compound; symmetry; system; experimental value; functional; remark; result
Sr4STe2Se; Cmmm, orthorhombic; -; -; rMS-RPBEl; doubtful: it includes the strain energy of another functional's geometry; excess enthalpy over a mechanical mixture of Cmmm Sr4SSe3 and Cmmm Sr4STe3 36.40 meV/atom
Ni3PdPt; C2/m, monoclinic; neutral Pt-on-Ni antisite defect (next to 5 Ni, 5 Pd and 1 Pt), 30-atom supercell, referenced to the pure elements; -; DFT-PBEsol; -; formation enthalpy -0.10 eV
TiZr2HfS8; Pm, monoclinic; nanosheet, 1-layer slab; -; HISS; -; electron band mass 0.54 m₀
(0001) Al4Co3 surface; R-3m, rhombohedral; slab thickness = 19.2 Å; -; DFT-r2SCAN; -; electron work function 4.54 eV
TaMoCo4Pt2; Amm2; Ir substituting for Co (site 2 of 2), 1 in 16; -; DFT-r2SCAN; -; "DOS within ~0.4 eV of E_F 0.550 states/eV per atom; near-E_F spin polarization 9.88 %; net magnetic moment of the simulation cell (spin only) 15.15 Bohr magnetons; largest local magnetic moment (spin contribution) 1.410 Bohr magnetons"
GaCuIrV; -; (110)-oriented film, thickness ≈ 10 Å; -; DFT-PBEsol; -; magnetic moment 0.17 Bohr magnetons per atom
CdZn3O4; Pm; In substituting for Cd (site 2 of 2), 1 in 4; -; DFT-r2SCAN; -; "unit-cell parameter a 5.757 Å; unit-cell parameter b 3.321 Å; c 10.77 Å; average bond length at the dopant site (4 nearest neighbors) 2.090 Å; relative change in mean atomic volume 0.538 %"
AuPt2Ca3; Cmmm, orthorhombic; -; -; v2-sregTM; -; calculated VBM–CBM gap 0.00 eV
AlGaCuHf; Pmmm, orthorhombic; neutral H interstitial, supercell of 32 atoms; -; N12; -; DOS within ~0.4 eV of E_F 0.318 states/eV per atom
melilite-type FeBa2Ge2O7; -; -; -; HISS; -; "calculated energy separation between the highest filled and lowest empty states 3.374 eV; largest local magnetic moment (spin contribution) 3.498 Bohr magnetons"
Li2SiF6; P321, trigonal; -; formation enthalpy -704.4 kcal/mol (298 K); DFT-PBEsol; -; E_f -3.17 eV atom⁻¹
AgCNS; Pnnm, orthorhombic; Hg dopant on an Ag site, 1 out of 8; -; DFT-HSE06; -; substitution energy E_sub 1.29 eV
(001) Ni2HfTe3 surface; C2/m, monoclinic; slab thickness = 7.1 Å; -; DFT-PBEsol; -; calculated VBM–CBM gap 0.00 eV
(110) Sn2CaS3 surface; I4/mmm, tetragonal; slab thickness = 5.7 Å; -; DFT-HSE06; -; conduction band minimum below the vacuum level 2.35 eV
(100) SnNi3Pt4 surface; I4/mmm, tetragonal; slab thickness = 5.8 Å; -; DFT-PBEsol; -; surface energy γ 2.08 J m⁻²
PdFe2Nb8Sb4; C2, monoclinic; Hf dopant on a Nb site, 1 out of 16; -; DFT-r2SCAN; -; substitution energy E_sub -0.39 eV
Zn3Cd5Se6Te2; R3m, rhombohedral; Mg dopant on a Zn site (site 1 of 3), 1 out of 9; -; vdW-DF3-opt2; -; calculated energy separation between the highest filled and lowest empty states 0.000 eV
(110) Al4Ru5Nb surface; P4/mmm, tetragonal; slab thickness = 6.4 Å; -; DFT-r2SCAN; -; electron work function 4.73 eV
InAu2Ni; -; (100)-oriented film, film thickness ca. 8 Å, Miller indices {110} referred to the underlying tetragonal lattice; -; HSEsol; doubtful; DOS within ~0.2 eV of E_F 0.330 states/eV per atom
BiSb2GaTe6; P1, triclinic; nanosheet, 1-layer slab; -; HSE12s; -; calculated E_g^dir 1.357 eV
(100) SnLa2Se5 surface; Pbam, orthorhombic; slab thickness = 4.0 Å; -; r2SCAN+SOC; -; ionisation energy 6.16 eV
NiLiF3; R-3, rhombohedral; neutral vacancy on the Ni sublattice (site 2 of 2), 40-atom supercell, referenced to the pure elements; -; DFT-PBEsol; -; formation enthalpy 2.24 eV
ScYO3; R3, rhombohedral; Ti dopant on a Sc site (site 2 of 2), 1 out of 8; -; r2SCAN+rVV10; -; "net magnetic moment of the simulation cell (spin only) 1 Bohr magnetons; largest local magnetic moment (spin contribution) 0.684 Bohr magnetons"
(001) Ti2HfSb surface; Cmcm, orthorhombic; slab thickness = 5.9 Å; -; MS-PBEl; -; electron work function 3.77 eV